We ran r2SCAN on Co2NiIn2 [R3m] and found that its bulk modulus is 117 GPa.
When SrAu3Ni2 [P6/mmm] is calculated with PBEsol, the bulk modulus is 125 GPa.
We ran SevenNet-0+D3(BJ) (machine-learned potential) on Si3CO8 [C2] and found that its bulk modulus is 54 GPa.
When NbW2MoTe8 [P3m1] is calculated with rVV10, the bulk modulus is 39 GPa.
We ran PET-OMat-S (machine-learned potential) on infinite-layer SrCuO2 [P4/mmm] and found that its bulk modulus is 109 GPa.
We ran PBEsol on Zr6FeBi2 [P-62m] and found that its bulk modulus is 114 GPa.
We ran SevenNet-0 (machine-learned potential) on OsAl2B2 [P4/mbm] and found that its bulk modulus is 248 GPa.
We ran MACE-MPA-0 (machine-learned potential) on Cu6S3Se2Te [R3m] and found that its bulk modulus is 65 GPa.
We ran PBEsol on MgV2B6 [P6/mmm] and found that its bulk modulus is 245 GPa.
When BeCd3S4 [P-43m] is calculated with vdW-DF2, the bulk modulus is 55 GPa.
When BaCd4GeSi2 [P4/mmm] is calculated with PBEsol, the bulk modulus is 59 GPa.
We ran PET-OMAD-S (machine-learned potential) on Ta4V6GeSi [P-3m1] and found that its bulk modulus is 189 GPa.
We ran SevenNet-l3i5 (machine-learned potential) on Ba2ScS4 [I4/mmm] and found that its bulk modulus is 48 GPa.
We ran r2SCAN on WFe4 [I4/m] (remark: doubtful) and found that its bulk modulus is 311 GPa.
When Sc2PSb [P63/mmc] is calculated with LDA, the bulk modulus is 90 GPa.
We ran PET-OMat-S (machine-learned potential) on Cu2HgSnS2Se2 [Ama2] and found that its bulk modulus is 55 GPa.